Calculated properties

HISS gives CuNb3 (space group P4/nmm, no. 129) a density of states within about 0.4 eV of the Fermi level of 0.671 states/eV per atom.
hybrid DFT (HSE06) gives a silicon dopant on a germanium site (site 3 of 3) in Pt3NbCa2Ge4 (space group C222, no. 21) (1 out of 12) a density of states within about 0.4 eV of the Fermi level of 0.334 states/eV per atom.
r²SCAN+SOC predicts that a neutral scandium vacancy (site 1 of 2) in BiInSc4N2 (space group P-6m2, no. 187) (calculated in a cell of 32 atoms) has a density of states within about 0.4 eV of the Fermi level of 0.455 states/eV per atom.
DFT-PBEsol gives RhCoV3Nb3 (space group R3, no. 146) a density of states within about 0.4 eV of the Fermi level of 1.061 states/eV per atom, an energy of mixing from Nb6CoRh and V6CoRh in the Pm-3 structure of 40.35 meV/atom, a shear modulus (Hill average) of 94.39 GPa, a Young's modulus (Hill average) of 247.5 GPa, a highest zone-centre vibration of the computed cell of 336.9 cm⁻¹ and a Poisson's ratio (Hill average) of 0.311.